Simulation summary

## ZrNbCGe [P-3m1]
r2SCAN+rVV10 results
D(E) averaged from about 0.2 eV below to about 0.2 eV above EF: 0.368 states/eV per atom